{"formula": "polar orthorhombic (Pca21) HfO2 with uncompensated vacancies on 3.12% of the O sites", "case": "(111) film at +2% biaxial strain, Hf32O62 cell, lowest unconstrained path found for polarization reversal in 32 formula units", "xc": "HSE06 on r2SCAN+rVV10 geometries", "remark": "the saddle is unconfirmed", "calculated band gap (at the transition state) [eV]": 2.21}
{"formula": "surface decomposition of AlHCl₂* to AlCl₂* + H* on the Al termination of NiAl(100)", "xc": "rev-vdW-DF2", "Al-H distance in the transition state (breaking bond) [Å]": 3.02, "magnitude of the transition state's imaginary frequency (rigid slab) [cm-1]": 45, "net Bader charge on the adsorbate in the transition state [e]": -1.48, "zero-point correction to the forward barrier [eV]": -0.02}
{"formula": "a-In-Ga-O (cation ratio In:Ga = 1:2)", "case": "O atom (bonded to 1 In and 2 Ga at 1.83 to 2.09 Å) (the 3rd highest in coupling of 3 such), defect-free, melt-quenched sample 6", "xc": "r²SCAN", "remark": "such values missed their lab check; a learned potential made the glass", "quadrupole coupling C_Q of ¹⁷O [MHz]": 5.22, "field-gradient asymmetry η": 0.48}
{"formula": "α-cristobalite SiO₂(101) surface with 4.9 single silanol groups per nm²", "case": "band of the antisymmetric C-H stretch of CH3 bonded to N (the higher in wavenumber of 2 such; 5 modes per cell) at the reacting site after the step O-H* + Mo(NMe2)4 → O-Mo(NMe2)3* + HNMe2, 1.6 nm² surface cell", "xc": "PBEsol", "remark": "such values missed their lab check in r2SCAN+rVV10; the product may have lower forms", "harmonic wavenumber (intensity-weighted mean) [cm-1]": 3033}
{"formula": "amorphous 2:3:1 indium-gallium-zinc oxide", "case": "O atom (bonded to 1 In and 2 Ga; 3.47 Å from the defect) at an O vacancy (charge +2; the missing O was bonded to 1 In and 2 Ga; nearest metals Ga at 1.9 Å, Ga at 2.3 Å, In at 2.5 Å, In at 3.0 Å and Ga at 3.2 Å)", "xc": "r²SCAN", "remark": "such values missed their lab check; a learned potential made the glass", "quadrupole coupling C_Q of ¹⁷O [MHz]": 4.03, "field-gradient asymmetry η": 0.72}
{"formula": "clean (001)-oriented monoclinic HfO₂ surface", "case": "B atom (bonded to 4 H and B; 1.8 Å above the adsorbate-free surface's top heavy atom) of intact adsorbed B2H6, surface concentration Γ = 0.95 nm⁻²", "xc": "r2SCAN+rVV10", "remark": "the surface is metastable, as it has a lower form; at best metastable, as a reacted form is lower; a bond of the surface opens", "shortest bond length B-H [Å]": 1.18, "longest bond length B-H [Å]": 1.33, "bond length B-B [Å]": 1.70}
{"formula": "amorphous 1:3:6 indium-gallium-zinc oxide", "case": "Ga atom (bonded to 4 O; 3.97 Å from the defect) at an O vacancy (charge +2; the missing O was bonded to 4 Zn; nearest metals Zn at 2.4 Å, Zn at 2.8 Å, Zn at 3.0 Å, Zn at 3.1 Å and Ga at 3.6 Å)", "xc": "r²SCAN", "remark": "such values missed their lab check; a learned potential made the glass; includes a lasting rearrangement of the glass; the sign means little, as η is near 1", "quadrupole coupling C_Q of ⁷¹Ga [MHz]": 9.0, "field-gradient asymmetry η": 0.97}
{"formula": "H transfer to the surface (SiH₂I₂* → SiHI₂* + H*) on the Si-terminated TaSi₂(10-12) slab with a preadsorbed Br layer of 7.9 atoms nm⁻²", "case": "supercell area of 1.53 nm²", "xc": "harmonic transition-state theory on RPBE//rev-vdW-DF2", "remark": "the layer has a lower arrangement that the search missed; the surface itself rearranges; the layer rearranges into a higher form than its reference, and a lower one may exist; may include a further rebuilding of the surface; the barrier may be far too high, as the top wasn't joined to the reactant; no saddle, as the path falls straight to the products", "log10 of the reaction probability per collision from the gas (300 °C, if the layer doesn't block it)": -36.6}
{"formula": "oxygen interstitial near the interface between monoclinic HfO₂(001) and amorphous SiO₂", "case": "2.1 Å into the monoclinic HfO2 from interface 1, bonded to 1 O at charge +2, bonded to 1 Hf + 2 Si at charge -2", "xc": "r²SCAN", "remark": "one site in one model; includes a wider rearrangement of the stack; the defect moves or rebonds away from this site; not converged with the cell's size; the same calculation in HSE06 missed its lab check", "transition level above valence band of monoclinic HfO2 (0/-2) [eV]": 1.51}
{"formula": "PtAl₂ intermetallic", "sg": "Fm-3m, No. 225", "case": "solute Zn atoms, chemical potentials bounded by the elemental phases or spontaneous vacancy formation, competing compounds not considered", "xc": "optB86b-vdW on r2SCAN geometries", "remark": "the same calculation in r2SCAN missed its lab check", "equilibrium activation energy of diffusion by Al vacancies, from its most stable site (Pt-rich) [eV]": 1.91, "equilibrium activation energy of diffusion by Al vacancies, from its most stable site (Al-rich) [eV]": 4.28}
{"formula": "a-In-Zn-O (cation ratio In:Zn = 2:1)", "case": "In atom (bonded to 6 O; 3.71 Å from the defect) at an O vacancy holding one H (charge +1; as H on metal; the missing O was bonded to 3 In; nearest metals In at 2.0 Å, In at 2.3 Å, In at 2.4 Å, In at 3.1 Å and In at 3.2 Å)", "xc": "r²SCAN", "remark": "not checked against measurements; a learned potential made the glass; the structure isn't a minimum in HSE06; without the cell's charged background, about 0.2 eV higher per unit of positive charge; with the core hole its sign may differ", "initial-state In 1s binding-energy shift (relative to its element's mean in the defect-free film) [eV]": -0.25, "initial-state In 1s binding-energy shift (relative to the same atom without the defect) [eV]": -0.03}
{"formula": "tetragonal (P42/nmc) ZrO2 with Y on 3.12% of the cation sites and Cl on 1.56% of the anion sites", "case": "stress-free, one quasi-random Zr31YO63Cl cell", "xc": "HSE06 on r2SCAN+rVV10 geometries", "remark": "the same calculation in r2SCAN+rVV10 missed its lab check", "energy relative to the polar Pca21 phase [meV per formula unit]": 36.1}